monoclinic ordered Hf0.5Zr0.5Se1.5Te0.5 (Pm) by DFT (PBEsol) (remark: doubtful) -> DOS within ~0.2 eV of E_F 0.157 states/eV per atom
B3 ZnO (110), slab thickness = 9.8 Å by PBE+D3(BJ)+U (remark: doubtful: it includes the strain energy of another functional's geometry) -> surface energy γ 1.19 J/m2